{"formula": "erbium orthovanadate (ErVO4)", "sg": "I41/a", "xc": "HSE06", "remark": "4f levels left out", "theoretical band gap [eV]": 4.27}
{"formula": "Hf6InN", "sg": "R-3", "xc": "r²SCAN", "formation energy [eV/atom]": -0.55}
{"formula": "Cu2In2Te3S", "sg": "C2", "case": "Ni interstitial", "xc": "r2SCAN+rVV10, against HSE06's band edges", "defect's donor level, below the conduction-band bottom [eV]": 0.43, "defect's deepest level, from the nearer band edge [eV]": 0.43}
{"formula": "SrPdBi2", "sg": "P4/nmm", "case": "(101) surface plane", "xc": "RPBE", "adsorption energy of H by RPBE [eV]": 0.208, "adsorption energy of CO by RPBE [eV]": -0.52, "adsorption energy of H less that of CO by RPBE [eV]": 0.73}
{"formula": "ThP2S6", "sg": "P42/m", "xc": "r²SCAN", "density [g/cm³]": 3.30, "energy above competing phases [meV/atom]": -30, "cohesive energy [eV/atom]": 4.37}
{"formula": "SrLaNiRuO6", "sg": "Pc", "case": "(010) surface", "xc": "r²SCAN", "surface energy [J/m2]": 1.33}
{"formula": "β-germanium disulfide", "xc": "the study of doping limits (r2SCAN+rVV10, against HSE06's band edges)", "n-type doping limit below the conduction-band bottom [eV]": 0.014, "p-type doping limit above the valence-band top [eV]": 0.22}
{"formula": "SmIr3B2", "sg": "P6/mmm", "case": "(11-21) surface plane", "xc": "r²SCAN", "work function [eV]": 4.43}